Calculated properties

| Formula | Space group | System | Theory | Remark | Surface energy [J/m2] |
|---|---|---|---|---|---|
| orthorhombic Ni1 Pd1 (100) | Pmmn, no. 59 | 5.4-Å-thick slab | vdW-DF-cx | doubtful: it includes the strain energy of another functional's geometry | 2.5 |